Q: What does HSE06 give for tetragonal In$_2$Al$_2$PNSb$_2$ (space group P$\bar{4}$m2) (m/n superlattice, m = 2, n = 2)?
A: The calculated band gap is 0.00 eV.

Task: estimate the WC result for orthorhombic CaLaCu$_2$Si$_4$ (space group Amm2).
Answer: calculated band gap 0.00 eV

Q: What does HSE06 give for monoclinic Hf$_2$IrPdSi$_2$ (space group P2$_1$/c) (m/n superlattice, m = 2, n = 2)?
A: The calculated band gap is 0.00 eV.

Task: estimate the HSE06 result for Hf2GaB (space group R3m).
Answer: calculated band gap 0.00 eV

Task: estimate the HSE06 result for monoclinic Ir$_4$In$_3$Pb$_3$ (space group P2/m) (m/n superlattice, m = 1, n = 1).
Answer: calculated band gap 0.00 eV

Task: estimate the r2SCAN result for trigonal Rb$_2$Sn$_2$AsBi (space group P3m1).
Answer: calculated band gap 0.28 eV

Measurements on InS (orthorhombic, Pnnm) find a band gap of 2.07 eV (4.2 K).
Task: estimate the HSE06 result for cubic InS (space group Fm$\bar{3}$m).
Answer: calculated band gap 0.00 eV

Q: What does HSE06 give for rhombohedral SmInTe$_2$ (space group R$\bar{3}$m)?
A: The calculated band gap is 0.00 eV.

Task: estimate the r2SCAN result for rhombohedral BiInP$_2$ (space group R3m).
Answer: calculated band gap 0.00 eV

Task: estimate the GW (G0W0@HSE06) result for orthorhombic ordered ZnTe$_{0.25}$S$_{0.25}$Se$_{0.5}$ (space group P222$_1$) (m/n superlattice, m = 2, n = 2) (remark: doubtful: differences from other cells or methods may come from unequal k-meshes, smearings or other settings).
Answer: calculated band gap 2.50 eV

Task: estimate the HISS result for RuPt4Au (space group Amm2).
Answer: calculated band gap 0.00 eV

Task: estimate the HSE06 result for NiAs-type TiSe.
Answer: calculated band gap 0.00 eV